compound & case & theory & remark & result \\
\hline
[In(C$_{3}$H$_{7}$NO$_{2}$)(OH)(H$_{2}$O)$_{4}$]²⁺ in aqueous solution & octahedral, singlet, ligand bound by 1 carboxyl O, protonated at amine N; ligand, in any protonation state: β-alaninate & B3LYP-D4/C-PCM with 12 explicit outer waters & - & d$_{av}$(In–O_carboxyl) 2.184 Å; mean bond length ⟨In–OH⟩ 2.116 Å; mean bond length ⟨In–O$_{w}$⟩ 2.219 Å; no. of H-bonds donated to outer H₂O 8; number of hydrogen bonds accepted from outer-sphere water molecules 4 \\
β-Si3N4(0001) with 6.0 NH2 and 6.0 NH per nm² & surface N atom (bonded to 2 H and Si, and to In of the adsorbate; donating an H bond to N; level with the adsorbate-free surface's top heavy atom) beside intact adsorbed InMe3, coverage 0.67 per nm² & r2SCAN ΔSCF on r2SCAN+rVV10 geometries & its lab check passed, but had no case like this & N 1s XPS peak position on a binding-energy scale zeroed at the adsorbate-free surface's vacuum level and calibrated with one measured line 402.39 eV; N 1s binding energy shift relative to the substrate peak 1.97 eV; initial-state contribution to the substrate-referenced nitrogen 1s binding-energy shift 1.38 eV; N 1s core-level shift from the substrate line (final-state part only) 0.59 eV \\
reaction Pt(CH3)2(CO)2(g) + SiH3CH3(g) → PtSi(s) + 2 CO(g) + 3/2 H2(g) + 3 CH3(g) & - & ωB97M-V with measured sublimation enthalpies and rev-vdW-DF2's formation energy of the solid & this method missed its lab check & enthalpy of reaction at 298 K 3.50 eV \\
tin-doped R3m InGaZnO$_{4}$ with a dopant concentration of 3.1×10²¹ cm⁻³ (25% of the gallium sites) & non-SOC calculation, crystal with distinct Ga and Zn layers, ordered array of charge-neutral dopants, undoped lattice constants from r2SCAN & LAK on r2SCAN geometries & the same calculation in HSE06 missed its lab check; the Fermi level is uncertain & height of the Fermi level above the valence band top 3.548 eV; blue shift of the absorption edge 1.574 eV \\